Computed values

ordered CdSe0.5Te0.5 (space group Pmn21); SevenNet-0 (machine-learned potential); ΔHf -0.5 eV per atom
CoPtPdMn (space group Pmmm); LDA (remark: not the ground state; doubtful: it includes the strain energy of another functional's geometry); ΔHf 0.0 eV per atom
C2N3Nb5 (space group C2/m); r²SCAN; ΔHf -1.0 eV per atom
Nb2S3Te (space group P3m1); PET-MAD-S 1.6 (machine-learned potential) (remark: doubtful: it includes the strain energy of another functional's geometry); ΔHf -1.0 eV per atom
NaCl-type zinc sulfide; PBEsol; ΔHf -0.6 eV per atom [expt.: ZnS (phase not stated): formation enthalpy -205.98 kJ/mol (298.15 K)]
NiPd2Si6 (space group P-3m1); PET-OMat-S (machine-learned potential) (remark: doubtful: it relaxed to a cell whose proportions differ from the given one's by over 8%); ΔHf -0.2 eV per atom
Al2AsSb (space group R3m); PBE+D3(BJ); ΔHf -0.2 eV per atom
AgTlSe2 (space group I-4m2); SevenNet-l3i5 (machine-learned potential) (remark: doubtful: it relaxed to a cell whose proportions differ from the given one's by over 8%); ΔHf 0.0 eV per atom
indium bismuthide (space group F-43m); PBE; ΔHf 0.0 eV per atom
CaZn6O7 (space group Imm2); LDA; ΔHf -2.0 eV per atom
AlGaIn2O6 (space group P-6m2); r²SCAN; ΔHf -2.3 eV per atom
HfO6Pb2Zr (space group P4/mmm); r2SCAN+rVV10; ΔHf -2.7 eV per atom
Hf2O8TiZr (space group P2); r²SCAN (remark: doubtful: it includes the strain energy of another functional's geometry); ΔHf -3.7 eV per atom
LuScTi2O7 (space group C2/m); r²SCAN; ΔHf -3.6 eV per atom
LiTe4Ti2 (space group Fd-3m); PBE; ΔHf -0.7 eV per atom
ordered Na0.5Li0.5Se (space group P-6m2); PET-OMAD-S+D3(BJ) (machine-learned potential); ΔHf -0.8 eV per atom
GeIn (space group I-4m2); PBEsol; ΔHf 0.2 eV per atom
Ag2AlAsIr2 (space group P4mm); LAK; ΔHf -0.3 eV per atom
CsSi (space group Cmcm); SevenNet-0 (machine-learned potential); ΔHf 0.0 eV per atom
HfMoS4 (space group P-6m2); PET-OMAD-S (machine-learned potential) (remark: doubtful: it includes the strain energy of another functional's geometry); ΔHf -1.1 eV per atom
BaO5Zr2 (space group C2/m); PBEsol; ΔHf -3.4 eV per atom
WCrO6 (space group Cmmm); PBEsol; ΔHf -1.7 eV per atom
LuNbO2Se2 (space group P-4m2); PBE (remark: doubtful: it includes the strain energy of another functional's geometry); ΔHf -1.3 eV per atom
AlAs3Ga2 (space group I-4m2); PBE; ΔHf -0.4 eV per atom
ordered Ta0.25Nb0.75N (space group Pmm2); SevenNet-0 (machine-learned potential); ΔHf -1.0 eV per atom
Al2CNTi4 (space group P-3m1); PBE; ΔHf -1.0 eV per atom
GaInN4Sc2 (space group Fmmm); PET-OMAD-S (machine-learned potential); ΔHf -1.0 eV per atom
CeNO4 (space group Cmcm); MACE-MPA-0 (machine-learned potential); ΔHf -1.8 eV per atom
ordered AlSe0.5S0.5 (space group P-6m2); PET-OMAD-S+D3(BJ) (machine-learned potential); ΔHf -0.7 eV per atom
ordered ZrS1.5Te0.5 (space group Pmn21); PET-MAD-S 1.6 (machine-learned potential) (remark: doubtful: it includes the strain energy of another functional's geometry); ΔHf -1.5 eV per atom
gallium selenide (space group P63/mmc); MACE-MPA-0 (machine-learned potential) (remark: doubtful: it includes the strain energy of another functional's geometry); ΔHf -0.3 eV per atom [expt.: GaSe (phase not stated): formation enthalpy -158.99 kJ/mol (298 K)]
FeNiP2S6 (space group C2); rev-vdW-DF2; ΔHf -0.3 eV per atom